Calculated properties

ZnCaO2 in P4/mmm, No. 123 by PBEsol -> mass density 4.859 g/cm³, mean nearest-neighbor separation 2.262 Å, average distance from Ca to its 6 nearest neighbors 2.273 Å, average distance from Zn to its 6 nearest neighbors 2.273 Å
BiCaSrSbO6 in R3, No. 146 by GW (G0W0 from PBEsol) -> theoretical band gap 3.69 eV
Ag6AsPS8 in Pm by HSE06 -> theoretical lowest direct bandgap 1.827 eV
TaW in Cmme by r²SCAN (remark: without LO-TO splitting) -> highest optical phonon frequency at Γ 198 cm^-1